According to HSE06, the Ta<sub>Zr</sub>-Ca<sub>Zr</sub> associate in m-ZrO<sub>2</sub> (charge 0, spin 1/2, about C1 symmetry, nucleus: O with 3 Zr at 2.04 to 2.18 Å, 2.8 Å from the atom with the most spin) (remark: this charge is never the stable one) has a ¹⁷O HFC principal value A<sub>ii</sub> (lowest in magnitude) of 0.05 MHz, an intermediate-magnitude principal value of the ¹⁷O hyperfine tensor of 0.47 MHz, an oxygen-17 hyperfine interaction tensor eigenvalue farthest from zero of -21.5 MHz and a core-polarization contribution to the ¹⁷O isotropic hyperfine coupling constant of 6.07 MHz.
At the HSE06 level, Ag<sub>Al</sub> in α-Al<sub>2</sub>O<sub>3</sub> (space group R-3c) (charge -1, spin 1/2, about C1 symmetry, nucleus: O with 3 Al at 1.79 to 1.91 Å and 1 Ag at 2.08 Å, 2.08 Å from the atom with the most spin) shows a ¹⁷O HFC principal value A<sub>ii</sub> (lowest in magnitude) of -9.43 MHz, an intermediate-magnitude principal value of the ¹⁷O hyperfine tensor of -9.62 MHz, an oxygen-17 hyperfine interaction tensor eigenvalue farthest from zero of -43.7 MHz and a core-polarization contribution to the ¹⁷O isotropic hyperfine coupling constant of 8.87 MHz.
According to HSE06, Co<sub>Ti</sub> in anatase (TiO<sub>2</sub>) (charge -1, spin 2, about Cs symmetry, nucleus: O with 2 Ti at 1.87 to 1.94 Å and 1 Co at 2.02 Å, 2.02 Å from the atom with the most spin) has a ¹⁷O HFC principal value A<sub>ii</sub> (lowest in magnitude) of -13.2 MHz, an intermediate-magnitude principal value of the ¹⁷O hyperfine tensor of -13.4 MHz, an oxygen-17 hyperfine interaction tensor eigenvalue farthest from zero of -22.6 MHz and a core-polarization contribution to the ¹⁷O isotropic hyperfine coupling constant of 2.70 MHz.
According to HSE06, the Ta<sub>Hf</sub>-Mg<sub>Hf</sub> associate in monoclinic HfO<sub>2</sub> (charge 0, spin 1/2, about C1 symmetry, nucleus: O with 3 Hf at 2.04 to 2.18 Å, 2.73 Å from the atom with the most spin) (remark: this charge is never the stable one) has a ¹⁷O HFC principal value A<sub>ii</sub> (lowest in magnitude) of -1.80 MHz, an intermediate-magnitude principal value of the ¹⁷O hyperfine tensor of -2.17 MHz, an oxygen-17 hyperfine interaction tensor eigenvalue farthest from zero of -24.9 MHz and a core-polarization contribution to the ¹⁷O isotropic hyperfine coupling constant of 6.30 MHz.